Q: What does MACE-MPA-0 (machine-learned potential) give for Ti$_6$O$_2$N (P4$_2$/mnm)?
A: The frequency of the highest optical mode at Γ in the computed cell is 509.0 1/cm.

Task: estimate the PET-MAD-S 1.6 (machine-learned potential) result for strontium nickel sulfide (SrNiS$_3$) (P6$_3$/mmc).
Answer: frequency of the highest optical mode at Γ in the computed cell 376.3 1/cm

Task: estimate the SevenNet-0 (machine-learned potential) result for Sr$_3$HfFeRuO$_9$ (P3m1).
Answer: frequency of the highest optical mode at Γ in the computed cell 776.3 1/cm

Task: estimate the PET-OMAD-S (machine-learned potential) result for strontium molybdenum tungsten sulfide (Sr$_2$Mo$_3$WS$_{12}$) (C2).
Answer: frequency of the highest optical mode at Γ in the computed cell 427.6 1/cm

Task: estimate the PET-MAD-S 1.6 (machine-learned potential) result for AgBC$_4$PN$_3$ (R3m).
Answer: frequency of the highest optical mode at Γ in the computed cell 2157 1/cm

Q: What does r²SCAN+D4 give for Rb$_2$CaZn$_2$Se$_3$S (Cm)?
A: The frequency of the highest optical mode at Γ in the computed cell is 261.2 1/cm and the Rb$_2$CaZn$_2$Se$_4$–Rb$_2$CaZn$_2$S$_4$ mixing energy (C2/m endmembers as reference) is 9.794 meV atom⁻¹.

Task: estimate the MACE-MPA-0 (machine-learned potential) result for Sb$_4$SiSe$_4$S$_4$ (Imm2) (remark: doubtful: it relaxed to a cell whose proportions differ from the given one's by over 8%).
Answer: frequency of the highest optical mode at Γ in the computed cell 384.5 1/cm and Sb$_4$SiSe$_8$–Sb$_4$SiS$_8$ mixing energy (F$\bar{4}$3m endmembers as reference) 3.951 meV atom⁻¹

Q: What does MACE-MPA-0 (machine-learned potential) give for In$_3$BiS$_2$SeTe$_3$ (Imm2)?
A: The frequency of the highest optical mode at Γ in the computed cell is 191.9 1/cm.

Q: What does SevenNet-0 (machine-learned potential) give for osmium ruthenium arsenide (Os$_5$Ru$_4$As$_6$) (R3)?
A: The frequency of the highest optical mode at Γ in the computed cell is 235.5 1/cm and the Ru$_3$As$_2$–Os$_3$As$_2$ mixing energy (P$\bar{3}$m1 endmembers as reference) is -11.88 meV atom⁻¹.

Task: estimate the PET-OMat-S+D3(BJ) (machine-learned potential) result for CdHg6SeTe4S2 (Cm).
Answer: frequency of the highest optical mode at Γ in the computed cell 255.0 1/cm and CdHg$_6$SeTe$_6$–CdHg$_6$SeS$_6$ mixing energy (Imm2 endmembers as reference) 4.362 meV atom⁻¹

Task: estimate the DFT-PBEsol result for Hf4ZrSnN8 (Amm2).
Answer: frequency of the highest optical mode at Γ in the computed cell 728.5 1/cm

Q: What does DFT-r2SCAN give for K2NaP (P63mc)?
A: The frequency of the highest optical mode at Γ in the computed cell is 216.2 1/cm.

Task: estimate the MACE-MPA-0 (machine-learned potential) result for zinc cadmium mercury oxide (Zn$_3$CdHg$_2$O$_6$) (Cm).
Answer: frequency of the highest optical mode at Γ in the computed cell 641.1 1/cm and Cd$_2$HgO$_3$–Zn$_2$HgO$_3$ mixing energy (R$\bar{3}$m endmembers as reference) 15.02 meV atom⁻¹

Task: estimate the DFT-PBEsol result for Sn$_4$Te$_3$Se (Pm$\bar{3}$m) (remark: doubtful: differences from other cells or methods may come from unequal k-meshes, smearings or other settings).
Answer: frequency of the highest optical mode at Γ in the computed cell 96.62 1/cm

Task: estimate the DFT-PBEsol result for ScInGaAlAs4 (Pm).
Answer: frequency of the highest optical mode at Γ in the computed cell 336.0 1/cm and In$_2$GaAlAs$_4$–Sc$_2$GaAlAs$_4$ mixing energy (Amm2 endmembers as reference) 1.969 meV atom⁻¹

Task: estimate the SevenNet-l3i5 (machine-learned potential) result for Bi$_2$As$_2$Se$_3$O$_4$ (Amm2).
Answer: frequency of the highest optical mode at Γ in the computed cell 433.2 1/cm

Task: estimate the PET-MAD-S 1.6+D3(BJ) (machine-learned potential) result for BaSrPbV$_2$O$_8$ (R3m).
Answer: frequency of the highest optical mode at Γ in the computed cell 896.9 1/cm

Q: What does PET-OMAD-S (machine-learned potential) give for Sr$_2$Sn$_2$Se$_3$S (Cm)?
A: The frequency of the highest optical mode at Γ in the computed cell is 192.7 1/cm and the SrSnS$_2$–SrSnSe$_2$ mixing energy (Cm endmembers as reference) is -3.497 meV atom⁻¹.

Q: What does MACE-MPA-0+D3(BJ) (machine-learned potential) give for Bi$_3$Sb$_5$O$_4$S$_8$ (Imm2)?
A: The frequency of the highest optical mode at Γ in the computed cell is 491.0 1/cm and the Bi$_2$OS$_2$–Sb$_2$OS$_2$ mixing energy (P4/nmm endmembers as reference) is -11.78 meV atom⁻¹.

Task: estimate the PET-MAD-S 1.6+D3(BJ) (machine-learned potential) result for K$_4$In$_4$AsP$_3$ (P1).
Answer: frequency of the highest optical mode at Γ in the computed cell 282.4 1/cm and KInP–KInAs mixing energy (C2/m endmembers as reference) 1.162 meV atom⁻¹

Task: estimate the rigid-ion Morse (force field) result for Sn$_3$SiO$_8$ (P3m1).
Answer: frequency of the highest optical mode at Γ in the computed cell 1004 1/cm

Q: What does rVV10 give for tantalum vanadium sulfide (Ta$_3$VS$_{10}$) (Pm)?
A: The frequency of the highest optical mode at Γ in the computed cell is 589.2 1/cm.

Q: What does MACE-MPA-0+D3(BJ) (machine-learned potential) give for Be$_4$Hg$_2$Zn$_2$Te$_5$Se$_3$ (Cm)?
A: The frequency of the highest optical mode at Γ in the computed cell is 518.4 1/cm and the Be$_2$HgZnTe$_4$–Be$_2$HgZnSe$_4$ mixing energy (P3m1 endmembers as reference) is 14.80 meV atom⁻¹.

Q: What does SevenNet-l3i5 (machine-learned potential) give for cesium indium fluoride (CsInF$_3$) (R$\bar{3}$)?
A: The frequency of the highest optical mode at Γ in the computed cell is 424.8 1/cm.